amorphous HfO2 with 6.7 OH per nm², reaction C3H3N2* + H* → imidazole at a full inhibitor layer of imidazole (bound by imidazole + OH* → C3H3N2* + H2O; 3.3 per nm²), 1.19 nm² cell by r2SCAN+rVV10 (remark: this method missed its lab check on layers' densities and losses; one patch of a glass that a learned potential made; other bonds change too) -> ΔE_r (products adsorbed on the surface) -0.19 eV, ΔE_rxn (separated products) 1.85 eV, E_des of the gaseous product 2.04 eV